First-principles data

Compound & Symmetry & Case & Method & Remark & Result \\
\hline
ordered CrW₀.₅Mo₀.₅N₂ & Pmm2, #25 & -1.5% biaxial strain in the (001) plane & PBE & - & net spin moment 0.24 μ_B/atom \\
InAlO3 & R3c & +1% biaxial strain in the (11-20) plane, other dimensions held & HSE06@PBE & - & theoretical band-gap energy 3.94 eV \\
PbHgS2 & P3m1 & - & r2SCAN+D3(BJ) & doubtful & lattice parameter along the a axis 4.191 angstrom \\
Hf₈O₁₃ & R-3, #148 & +0.8% biaxial strain in the (10-10) plane & PBE0@PBE & - & theoretical direct band gap 2.061 eV \\